Calculated properties

- cubic TiZrBa2O6 (space group Fm-3m, cubic), N on the O site (NO): DD-RSH-CAM transition level above valence band (+3/+2) 1.72 eV, transition level below conduction band (+3/+2) 3.16 eV, transition level above valence band (0/-1) 2.35 eV, transition level below conduction band (0/-1) 2.54 eV
- Mg0.35Zn0.65WO4 (space group P2/c, monoclinic), random solid solution: DFT-HSE06 gaps to the conduction edge at other points (near k = (0.26, 0.36, −0.25)) 4.82 eV, gaps to the conduction edge at other points (Γ) 4.95 eV, gaps to the conduction edge at other points (near k = (0.4, 0.29, 0.11)) 4.96 eV
- monoclinic Ga2Ag2TeSe3 (space group C2, monoclinic), Se vacancy (VSe), 4c lattice site at (0.25, 0.23, 0.29) in reduced coordinates: r2SCAN+rVV10 with HSE06 band edges zero phonon line (hole capture at charge -1) 1.05 eV, relaxation energy (hole capture at charge -1) 0.16 eV, mean phonon energy (hole capture at charge -1) 18 meV, lower bound on the Huang Rhys factor (hole capture at charge -1) 8.8, classical barrier to nonradiative capture (hole capture at charge -1) 1.24 eV, emission peak if radiative (hole capture at charge -1) 0.89 eV
- weberite-type Ag2Te2O7(101) slab, terminated by a half-occupied layer of O over O: DFT-r2SCAN work function 5.9 eV
- monoclinic CdH2S2O8 (space group P2_1/c, monoclinic): r2SCAN+rVV10 exfoliation energy 24.8 meV/Å², exfoliation energy 43 meV/atom, exfoliation energy without relaxing the layer 54.1 meV/Å², layer ionisation energy 7.86 eV, layer electron affinity 2.61 eV
- parakeldyshite (Na2ZrSi2O7) (space group P-1), (001) surface, ending in NaO over SiO, from the bulk band edges: DFT-r2SCAN electron affinity -0.2 eV
- cubic Y2O3 (space group Ia-3), Hf on Y's site next to a vacancy of Y: DFT-HSE06 (remark: the host may rearrange around Hf_Y–v_Y(+1)) binding energy (positive if they attract) (Hf_Y(+1) + v_Y(0) → Hf_Y–v_Y(+1)) 0.33 eV
- cubic WTi7N8(110) slab (space group Fm-3m, cubic), terminated by Ti3WN4 over Ti4N4 and, on the other side, terminated by Ti4N4 over Ti3WN4: DFT-r2SCAN mean surface energy 2.79 J/m², mean tensile surface stress averaged over directions 1.2 N/m
- monoclinic Mo3Bi10O24 (space group C2, monoclinic), O vacancy (VO), growth environment most conducive to this defect, lattice site 4c (0.11, 0.76, 0.42): r2SCAN with HSE06 band edges (remark: further charges may be stable) formation energy with Fermi level at valence band top (charge +2) -3.82 eV, formation energy with Fermi level at valence band top (charge +1) -1.05 eV, formation energy with Fermi level at valence band top (charge 0) 1.85 eV, formation energy with Fermi level at valence band top (charge -1) 5.02 eV
- cubic perovskite caesium calcium fluoride, Ca-on-Cs antisite (CaCs): r2SCAN with HSE06 band edges emission width at 300 K (hole capture at charge 0) 0.77 eV
- hcp hafnium metal (space group P6_3/mmc, hexagonal), dilute-limit Mn incorporation: DFT-r2SCAN (remark: it replaces Hf) heat of solution from its element 0.31 eV, heat of solution at saturation 0.60 eV, change of volume -6.4 Å³ per solute atom, solute moment 4.1 μB
- Y3CuSiS7 (space group P63), N on S's site, site 6c at 0.11 0.58 0.74, in the growth that favours it most: r2SCAN with HSE06 band edges formation energy with Fermi level at valence band top (charge +1) 2.28 eV, formation energy with Fermi level at valence band top (charge -1) 3.32 eV
- monoclinic WMnCa2O6(10-1) slab (space group P2_1/c, monoclinic), terminated by O over O, O and Ca: r2SCAN+U filled surface states above valence top 0.24 eV, tensile surface stress averaged over directions 0.5 N/m
- monoclinic hafnium(IV) iodide (space group C2/c, monoclinic), Ho on the Hf site (HoHf): r2SCAN+rVV10 with HSE06 band edges (remark: further charges may be stable) zero phonon line (electron capture at charge 0) 1.74 eV, relaxation energy (electron capture at charge 0) 0.83 eV, mean phonon energy (electron capture at charge 0) 11 meV, lower bound on the Huang Rhys factor (electron capture at charge 0) 77.9, classical barrier to nonradiative capture (electron capture at charge 0) 0.25 eV, emission peak if radiative (electron capture at charge 0) 0.91 eV
- gamma′-trinickel aluminide(100) slab (space group Pm-3m, cubic), terminated by NiAl over 2 Ni: DFT-r2SCAN work function 4.6 eV
- orthorhombic Sn3PtLa(001) slab (space group Cmmm, orthorhombic), terminated by LaSn over PtSn2: DFT-r2SCAN work function 3.1 eV
- ZrSiO4 (space group I41/amd), Ta migration by the interstitial mechanism, zircon-type, charge +5: DFT-HSE06 migration barrier (along [0 0 1]) 1.71 eV
- 8H-carborundum, C vacancy (VC), 2b site (1/3, 2/3, 0.22): DD-RSH-CAM transition level above valence band (+2/+1) 1.86 eV, transition level below conduction band (+2/+1) 1.02 eV, transition level above valence band (+1/0) 1.99 eV, transition level below conduction band (+1/0) 0.90 eV
- hexagonal NiMnGe(10-10) slab, terminated by a half-occupied layer of Mn over NiGe: DFT-r2SCAN moment within spheres of topmost atoms (Mn) 3.96 μB
- La3VO6 (space group Cmc21), (100) surface, ending in half a plane of O over La, half a plane of O and LaVO2, from the bulk band edges: DFT-HSE06 ionization energy 3.6 eV
- Fe0.25Al0.75Pt3 (space group Pm-3m, cubic), random solid solution: DFT-r2SCAN mean nearest neighbour distances (Fe–Pt) 2.75 Å, mean nearest neighbour distances (Al–Pt) 2.75 Å
- Zr2InN (space group P63/mmc), neutral Zr vacancy, Zr-rich: DFT-r2SCAN defect formation energy 2.9 eV
- monoclinic Rb3NpO4(OH)2·H2O(010) slab (space group P2_1/c, monoclinic), terminated by OH over RbH: DFT-r2SCAN outer atoms move out from slab middle (H) 0.22 Å, outer atoms move out from slab middle (O) -0.24 Å
- w-aluminium nitride, complex formed by C on the N site and an Al vacancy (CN–VAl): PBE0 (remark: C_N–v_Al(+4) can rearrange into a lower defect; C_N–v_Al(+4) may not be converged; C_N–v_Al can rearrange into a lower defect; v_Al can rearrange into a lower defect) binding energy (positive if they attract) (C_N(+3) + v_Al(+1) → C_N–v_Al(+4)) 7.16 eV